Calculated properties

Q: What does PBEsol give for the band of the O-H stretch of hydrogen-bonded OH bonded to Si (the higher in wavenumber of 2 such; one mode per cell) at the reacting site before the step O-H* + SiMe3(NEt2) → O-SiMe2(NEt2)* + CH4 on amorphous SiO₂ surface with 4.1 OH groups per nm² (1.5 nm² surface cell) (remark: such values missed their lab check in r2SCAN+rVV10; one small patch, and a learned potential made the glass)?
A: The harmonic vibrational frequency is 3364 1/cm.